Calculations on a Zn atom (bonded to 1 H at 1.79 Å and 3 O at 1.90 to 1.98 Å; bonded to the added H; 1.4 Å into the amorphous In3GaZn2O8 from the interface) at an O vacancy with added 2 H (charge +2; 0.4 Å into the amorphous In3GaZn2O8 from the interface) in a stack of amorphous HfO2 on amorphous In3GaZn2O8 with HSE (remark: one small model of the interface) yield a ground-state intrinsic atomic orbital (IAO) charge on the zinc atom of 1.51 e.